Simulation summary

Calculations on orthorhombic LaYPd4 (Cmcm, no. 63) with DFT (r2SCAN) yield a magnetic moment per atom of 0.00 μ_B/atom.